First-principles data

## free film of body-centred tetragonal (P42/mnm) ZnO, with H2O at Δμ = -1.0 eV (relative to the free molecule, 0 K), neglecting all but bulk and surface energies
LDA on r²SCAN+rVV10 geometries results
remark: the same calculation in r2SCAN+rVV10 missed its lab check; rough under about 2 nm
thickness below which it is more stable than the wurtzite (P63mc) phase (at that phase's density): 0.53 nm